Relaxed structures from a DFT study of Rh on Mg's site in MgO (Fm-3m)

They can include metastable forms and reference structures, such as a clean host or a free molecule. Learned potentials proposed many of the starting structures, and made any amorphous part.

A periodic cell (Mg79O80Rh, net moment 1 μB), relaxed in HSE06:
160
Lattice="4.2038 8.4076 -8.4076 8.4076 8.4076 4.2038 8.4076 -8.4076 4.2038" pbc="T T T"
Mg 4.203 6.307 -6.307
O 6.307 6.313 -6.313
Mg 6.33 8.408 -6.326
O 8.435 8.408 -6.291
O 8.381 2.118 -4.206
Mg 10.485 2.083 -4.205
O 2.102 4.204 -4.205
Mg 4.202 4.208 -4.205
O 6.3 4.214 -4.208
Mg 8.404 4.205 -4.206
O 10.51 4.199 -4.204
O 4.202 6.311 -4.207
Mg 6.306 6.311 -4.208
O 8.409 6.305 -4.205
Mg 10.51 6.304 -4.204
O 6.306 8.408 -4.208
Mg 8.413 8.408 -4.205
O 10.516 8.408 -4.2
O 8.409 10.51 -4.205
Mg 10.51 10.511 -4.204
O 10.51 12.617 -4.204
Mg 6.306 0 -2.103
O 8.384 0 -2.09
Mg 10.485 0 -2.123
O 12.611 0 -2.083
O 2.104 2.096 -2.097
Mg 4.212 2.103 -2.101
O 6.306 2.109 -2.103
Mg 8.4 2.103 -2.105
O 10.508 2.096 -2.108
Mg 12.611 2.101 -2.103
O 14.714 2.095 -2.109
O 4.204 4.207 -2.104
Mg 6.306 4.209 -2.103
O 8.408 4.207 -2.102
Mg 10.508 4.201 -2.106
O 12.61 4.199 -2.106
Mg 14.713 4.198 -2.107
O 6.306 6.309 -2.103
Mg 8.409 6.305 -2.104
O 10.51 6.305 -2.103
Mg 12.61 6.304 -2.102
O 14.706 6.301 -2.106
Mg 16.806 6.306 -2.102
Mg 6.306 8.408 -2.103
O 8.41 8.408 -2.104
Mg 10.513 8.408 -2.103
O 12.61 8.408 -2.103
Mg 14.704 8.408 -2.111
Mg 8.409 10.51 -2.104
O 10.51 10.511 -2.103
Mg 12.61 10.512 -2.102
O 14.706 10.514 -2.106
Mg 16.806 10.509 -2.102
Mg 10.508 12.614 -2.106
O 12.61 12.617 -2.106
Mg 14.713 12.617 -2.107
Mg 6.315 -2.112 0.001
O 8.41 -2.106 0
Mg 10.508 -2.1 -0.003
Rh 0 0 -0.001
O 2.283 0 -0.001
Mg 4.265 0 0.002
O 6.319 0 0.005
Mg 8.407 0 -0.001
O 10.508 0 -0.004
Mg 12.61 0 0.012
Mg 2.127 2.083 -0.001
O 4.231 2.118 0
Mg 6.315 2.112 0.001
O 8.41 2.107 0
Mg 10.508 2.1 -0.003
O 12.61 2.097 -0.003
Mg 14.714 2.097 -0.004
Mg 4.209 4.205 0
O 6.313 4.214 0.002
Mg 8.41 4.208 -0.001
O 10.51 4.204 -0.001
Mg 12.61 4.2 -0.001
O 14.707 4.194 -0.004
Mg 16.811 4.203 -0.002
Mg 6.306 6.311 0.002
O 8.41 6.311 0.001
Mg 10.512 6.308 0.001
O 12.61 6.301 -0.002
Mg 14.705 6.295 -0.003
O 16.789 6.29 -0.002
Mg 18.893 6.325 -0.001
Mg 8.41 8.408 -0.014
O 10.512 8.408 0.002
Mg 12.613 8.408 -0.001
O 14.701 8.408 -0.007
Mg 16.755 8.408 -0.004
O 18.736 8.408 -0.002
Mg 10.512 10.507 0.001
O 12.61 10.514 -0.002
Mg 14.705 10.52 -0.003
O 4.204 -4.204 2.101
Mg 6.307 -4.209 2.105
O 8.41 -4.209 2.104
Mg 10.512 -4.206 2.104
Mg 4.214 -2.102 2.1
O 6.314 -2.107 2.104
Mg 8.41 -2.104 2.1
O 10.51 -2.103 2.101
Mg 12.611 -2.103 2.102
Mg 6.316 0 2.109
O 8.41 0 2.101
Mg 10.507 0 2.101
O 12.61 0 2.102
Mg 4.214 2.102 2.1
O 6.314 2.107 2.104
Mg 8.41 2.104 2.1
O 10.51 2.103 2.101
Mg 12.611 2.103 2.102
O 14.714 2.098 2.101
O 4.204 4.204 2.101
Mg 6.307 4.209 2.105
O 8.41 4.209 2.104
Mg 10.512 4.207 2.104
O 12.612 4.201 2.1
Mg 14.714 4.198 2.101
O 16.816 4.201 2.102
O 6.306 6.313 2.107
Mg 8.409 6.307 2.101
O 10.512 6.311 2.106
Mg 12.62 6.305 2.103
O 14.714 6.299 2.101
Mg 16.807 6.305 2.099
O 18.916 6.311 2.095
O 8.409 8.408 2.081
Mg 10.535 8.408 2.12
O 12.636 8.408 2.088
O 8.408 -6.287 4.203
Mg 8.408 -4.192 4.203
O 10.51 -4.209 4.202
O 8.408 -2.103 4.203
Mg 10.51 -2.103 4.202
O 12.611 -2.103 4.203
Mg 8.408 0 4.203
O 10.504 0 4.198
Mg 12.607 0 4.203
O 14.714 0 4.206
O 8.408 2.103 4.203
Mg 10.51 2.104 4.202
O 12.611 2.103 4.203
Mg 14.713 2.097 4.206
O 16.818 2.097 4.205
Mg 8.408 4.193 4.203
O 10.51 4.209 4.202
Mg 12.616 4.203 4.204
O 14.72 4.194 4.205
Mg 16.818 4.2 4.203
O 8.408 6.287 4.203
Mg 10.535 6.325 4.203
O 12.638 6.29 4.204
O 12.585 0 6.289
Mg 14.689 0 6.324
O 14.713 2.095 6.311
Mg 16.817 2.101 6.304
